Compound & Symmetry & System & Functional & Remark & Result \\
\hline
Ir(111) surface with a 1/4 ML (2×2) oxygen overlayer in fcc hollow sites & - & Cl atom (bonded to Ir of the surface) of reacted SiH2Cl2 (split into ClHSi (on Ir and O), OH (with O from the slab, with no bond to the surface) and Cl (on Ir)), surface coverage 0.98 nm⁻² & r²SCAN ΔSCF on r²SCAN+rVV10 geometries & its lab check passed, but had no case like this; other products may be lower & Cl 2p3/2 binding energy (referenced to the Fermi level, calibrated to one measured line) 197.15 eV \\
rutile-type TiO2–SiO2 superlattice with (001) interfaces & - & 3 and 1 cation planes in turn, stress-free, space group Amm2, the ideal rutile cell's axes a ≤ b, single domain at 0 K and fixed strain & r²SCAN+rVV10 with PBEsol's Born charges and ε∞ & this method missed its lab check; the cell is polar, so this may be a frozen ferroelectric's response; undoped rutile TiO2 comes out much too soft & orientationally averaged static dielectric constant 57.4; out-of-plane static dielectric constant 83.1; static dielectric constant ε0 in the a direction 44.6; static κ along the b axis 44.6; static permittivity parallel to the c axis 83.1 \\
(CH3)3CN-precovered Mo(110) (1.7 (CH3)3CN per nm²) with adsorbed NH2 & - & cell cross-section 1.75 nm^2 & optB88-vdW//rev-vdW-DF2 & the same calculation in rev-vdW-DF2 missed its lab check on clean surfaces & formation energy ΔEf with respect to gaseous NH3 and H2 -1.28 eV \\
low-density a-InGaZnO4 (ρ = 5.53 g/cm³) & - & O atom (bonded to 3 In and 1 Zn; 2.65 Å from the defect) at interstitial H (charge -1; as H on metal; nearest metals In at 2.0 Å, In at 2.0 Å, Zn at 2.4 Å, Zn at 2.9 Å and In at 3.1 Å) & LAK on r²SCAN geometries & such values missed their lab check; a learned potential made the glass; usually not the lowest form at this charge & C_Q(¹⁷O) 1.83 MHz \\
orthorhombic Hf0.5Zr0.5O2 between W(001) electrodes with 6.0 more O per nm² & - & O atom (bonded to 2 Hf at 2.06 to 2.18 Å and 1 W at 2.09 Å; 2.0 Å from the defect's centre; 2.1 Å into the orthorhombic Hf0.5Zr0.5O2 from the electrode's outer plane that the polarization points away from) at an O vacancy (3.9 Å into the orthorhombic Hf0.5Zr0.5O2 from the electrode's outer plane that the polarization points away from) in a stack & LAK ΔSCF on r²SCAN geometries & atoms' shifts narrowly missed their lab check; one small model of the interface; the stack has a lower, rebuilt form; includes a wider rearrangement of the stack; the oxide's binding energies are probably too high & O 1s binding energy relative to the Fermi level, calibrated to one measured line 529.99 eV \\
decomposition of surface-bound COOH to surface-bound CO and OH on silicon-terminated tetragonal WSi2(112) & - & - & harmonic transition-state theory on r²SCAN+rVV10//rev-vdW-DF2 & the same calculation in rev-vdW-DF2 missed its lab check on barriers & log10 of the forward rate coefficient in s⁻¹ at 200 °C 4.5; log10 of the forward rate coefficient in s⁻¹ at 300 °C 6.2; log10 of the forward rate coefficient in s⁻¹ at 400 °C 7.4; base-10 logarithm of the per-site reverse rate constant in s⁻¹ at 300 °C and unit coverages -1.6 \\
amorphous In-Zn-O (In:Zn = 1:2) containing one interstitial O2 molecule & - & at a site beside a void where it rests at charge 0 as a triplet O2 molecule, with O bonded to In at 2.38 Å, and O bonded to In at 2.57 Å & DD-PBE0 & a learned potential made the glass; not checked against measurements, and a related check on crystals missed; one site in one model & effective U of the defect 0.96 eV \\
monoclinic hafnium(IV) oxide & P2_1/c, No. 14 & Sn–O complex (Sn(Hf)–O(i)), charge 0, at a 3-fold site of O, C1 symmetry, atom: the defect's O, with 1 O and 3 Hf as neighbours & r2SCAN & - & largest eigenvalue of the on-site force-constant matrix (all other atoms held fixed) 26.9 eV/Å²; on-site force constant along the intermediate principal axis (all other atoms fixed) 10.7 eV/Å²; lowest eigenvalue of the single-atom Hessian (all other atoms frozen) 4.65 eV/Å² \\
the Σ29 (520)[001] symmetric tilt grain boundary in diamond-cubic Ge & - & - & r2SCAN & not checked against measurements; may depend on the cell's size & EGB 0.449 J m-2; excess volume per unit area 0.12 Å \\
hydrogenated amorphous silicon carbide (SiC:H) with 42% H (modelled as Si40C44H60) & - & one NH3 molecule, at one cell's lowest site, centred 1.76 Å from the nearest atom of the undisturbed glass, closest contact H to H 1.82 Å & rev-vdW-DF2 on r²SCAN+rVV10 geometries & not checked against measurements; the glass is a bond-switching model & solution energy E_sol (gas-phase reference, negative = bound) -0.22 eV \\
gaseous GaMe2(OiPr) & - & name: isopropoxodimethylgallium & ωB97M-V without VV10//ωB97X-D3(BJ) & not checked against measurements & rotationally averaged electronic polarisability in the static limit 14.4 Å^3 \\
the aqueous cleavage of the Si-O bond of SiF3-OB(OH)2 (a cluster model of borosilicate glass) by HF with H3O⁺ & - & 3 further explicit waters, etchant at 1 mol/L, its parts already together, associative path & PBE0-D3(BJ)/SMD//B3LYP-D4 & this method missed its lab check; the change with temperature is unreliable & log10 of the Eyring rate constant per bond (s⁻¹) at 80 °C and 1 M preassociated etchant 3.7 \\
gaseous SiH(SH) & - & name: hydrido(sulfanyl)silicon & ωB97X-D3(BJ) & - & Hirshfeld atomic charge of Si 0.15 e; charge from Hirshfeld population analysis on the lone H bound to the central Si -0.10 e; net Hirshfeld charge on the hydrosulfide ligand -0.06 e \\
H-covered 4H-SiC(000-1) & - & neutral P atom on C's site, 0.98 nm² cell & r²SCAN+rVV10 & charges from the smooth valence density & Bader charge of the P atom (in the top atomic layer) -1.26 e; Bader charge of the P atom (in the top atomic layer, without that site's H) -1.73 e \\
bare W(110) & - & ordered monolayer of the thiol C4H10S (R-SH → RS* + ½ H2, R = butyl), 3.54 molecules per nm², 1 per cell & optB88-vdW on rev-vdW-DF2 geometries & this kind of calculation missed its lab check; such changes were mostly too negative; noisy by about 0.05 eV & change in work function after coating (Δφ) -1.71 eV \\
beta-gallium sesquioxide & C2/m, No. 12 & As dopant on an O site, O site (CN = 3, incl. 2 Ga_tet), net charge -1, relaxed geometry with off-site As & r2SCAN & - & on-site IFC of As (softest axis) 12.1 eV/Å²; As self-force constant in the principal direction of intermediate stiffness 19.6 eV/Å²; on-site force constant of As along the stiffest direction 26.7 eV/Å² \\
O-site F dopant in amorphous InGaZnO (In/Ga/Zn = 2/1/2) & - & O site, d(O–Zn) = 1.93, 1.93 Å and d(O–In) = 2.16, 2.22 Å in the defect-free cell, EF = E_CBM, chemical potentials from ½F2 and ½O2 & HISS & a learned potential made the glass; not checked against measurements; one site in one model; includes a lasting rearrangement of the glass & formation energy in charge state -1 1.07 eV \\
gas-phase dissociative ionization e⁻ + Mo(allyl)(CO) → Mo(allyl) + CO⁺ + 2 e⁻ & - & - & PBE0-D3(BJ)//ωB97X-D3(BJ) & not checked against measurements; a ground state's spin is unsure & Eth (thermochemical, 0 K) 15.69 eV \\
bare (100) face of TiN & - & C atom (bonded to 3 H and C) of intact adsorbed EtI, surface coverage 0.86 nm⁻² & PBEsol ΔSCF on r²SCAN+rVV10 geometries & not checked against measurements & core-level C 1s binding-energy shift (relative to C bonded to 3 H and C in gaseous EtI, after adding the adsorbate-free surface's work function) -2.09 eV \\
h-BN & P63/mmc & interstitial P & G₀W₀@r²SCAN + r²SCAN+rVV10 relaxation energies & a lower state may be missing; an unsure finite-size correction; the host's gap may be too narrow; not converged with the cell's size; not checked against measurements & (3+/2+) thermodynamic transition level above the valence band edge 0.66 eV \\
polar orthorhombic (Pca21) Hf0.75Zr0.25O2 with Al on 12.5% of the cation sites and compensating vacancies on 3.12% of the O sites & - & stress-free, one quasi-random Hf21Zr7Al4O62 cell & r²SCAN+rVV10 & - & V per cation 33.00 Å^3; mean polar displacement of the anions from their fluorite sites 0.195 Å \\
clean Ru(0001) surface & - & reaction Ta(NtBu)(NMe2)3 → Ta(NtBu)(NMe2)2* + NMe2* (Ta(NtBu)(NMe2)3 = (tert-butylimido)tris(dimethylamido)tantalum) at a full inhibitor layer of aniline (bound by aniline → C6H6N* + ½ H2; 1.9 per nm²), cell footprint 1.57 nm², gas pressure set to 10 Pa & transition-state theory on optB88-vdW//r²SCAN+rVV10 & not checked against measurements; from a constrained structure, not a true saddle; the product can fall back, so it assumes a further step that takes 1 s; with estimated vibrations & log10 of the net rate per site in s⁻¹ at 150 °C, ignoring competing reactions -9.6; log10 of the net rate per site in s⁻¹ at 250 °C, ignoring competing reactions -9.6; log10 of the net rate per site in s⁻¹ at 350 °C, ignoring competing reactions -11.0 \\
Cu adatom on Al-terminated θ-CuAl2(211) & - & unreconstructed surface, lowest-energy termination & r²SCAN + transition-state theory with r²SCAN vibrations & this method missed its lab check on pure metals' adatoms; a lower path may exist; this ideal face wouldn't be stable in equilibrium & log10 of the [-111]-direction defect diffusion coefficient in cm²/s at 300 °C -10.2 \\
the gas-phase dissociation PO2(OH)⁻ → PO(OH) + O⁻ & - & - & ωB97M-V//ωB97X-D3(BJ) & not checked against measurements & ΔE_diss(0 K) 4.68 eV \\
gas-phase dissociative electron attachment e⁻ + InMe(OH2) → In(OH2) + CH3⁻ & - & - & PBE0-D3(BJ)//ωB97X-D3(BJ) & not checked against measurements & Eth (thermochemical, 0 K) 2.30 eV \\
a-Si3N4 surface bearing 4.3 NH2 groups and 4.3 NH groups per nm² & - & reaction N-H* + HfCp2Cl2 → N-Hf(C5H5)2Cl* + HCl (HfCp2Cl2 = dichlorobis(cyclopentadienyl)hafnium), cell footprint 1.16 nm², gas pressure set to 10 Pa & transition-state theory on HSE06-D3(BJ)//r²SCAN+rVV10 & r2SCAN+rVV10 missed its lab check on sticking probabilities; its edge-sharing tetrahedra may be unusually reactive; one patch of a glass that a learned potential made; the slab has a lower form & log10 of the reaction probability per impingement at T = 250 °C -5.5 \\
magnesium aluminium oxide spinel & Fd-3m, No. 227 & B dopant on an Al site & r2SCAN & - & number of unpaired spins in charge state +3 1; number of unpaired spins in charge state +2 0.0; number of unpaired spins in charge state +1 1; number of unpaired spins in charge state 0 0.0; number of unpaired spins in charge state -2 0.0 \\
gas-phase C3F6 fragmentation yielding C2F3 and CF3 & - & parent molecule: hexafluoropropene & r²SCAN-D4//ωB97X-D3(BJ) & not checked against measurements & BDE at 0 K 4.37 eV \\
wurtzite Al0.75Sc0.25N doped with O (12.5% of anion sites), charge-compensated by cation vacancies (4.17% of cation sites) & - & zero stress, single Al34Sc12N42O6 SQS, monodomain state & r2SCAN & not checked against measurements & elastic stiffness constant C11 305 GPa; elastic stiffness constant C12 138 GPa; elastic stiffness constant C13 114 GPa; elastic stiffness constant C33 239 GPa; elastic stiffness constant C44 99 GPa \\
the aqueous cleavage of the Ge-N bond of Ge(OH)3-NHGeH3 (a cluster model of germanium oxynitride) by OH⁻ & - & 3 further explicit waters, etchant at 1 mol/L, associative path & LC-ωPBE-D3(BJ)/SMD//B3LYP-D4 & this method missed its lab check; the change with temperature is unreliable & lg(k/s⁻¹) per bond from Eyring theory at 80 °C and c(etchant) = 1 mol/L 5.4 \\
reaction Si(CH3)2(N(C(CH3)(NCH3))(CH3))* → Si(CH3)(N(C(CH3)(NCH3))(CH3))* + CH3* on Cu(111) & - & - & harmonic transition-state theory on RPBE//rev-vdW-DF2 & - & log10 of the forward rate coefficient in s⁻¹ at 200 °C -1.4; log10 of the forward rate coefficient in s⁻¹ at 300 °C 1.1; log10 of the forward rate coefficient in s⁻¹ at 400 °C 2.9; base-10 logarithm of the per-site reverse rate constant in s⁻¹ at 300 °C and unit coverages 8.1 \\
ZnF2(110) & - & reaction Zn(TMEDA)* + 2 F* → Zn vacancy + ZnF2(TMEDA)(g) (TMEDA = tetramethylethylenediamine) at a top Zn atom (originally bonded to 5 F), 1.65 nm^2 surface supercell & RPBE//r²SCAN+rVV10 & not checked against measurements & E_des(etch product) 1.02 eV \\